Simulation summary

| compound | case | method | remark | result |
|---|---|---|---|---|
| calcium oxide (CaO) | substitutional Cl impurity at the O site | r2SCAN with HSE06 band edges | further charges may be stable | (+/0) thermodynamic transition level above the valence band edge 5.27 eV; (+/0) thermodynamic transition level below the conduction band edge 0.04 eV |
| orthorhombic lead zirconate | substitutional Tl impurity at the Pb site, 4h site at (0.19, 0.12, 0.5) | DD-RSH-CAM | - | (+/-) thermodynamic transition level above the valence band edge 1.44 eV; (+/-) thermodynamic transition level below the conduction band edge 2.94 eV |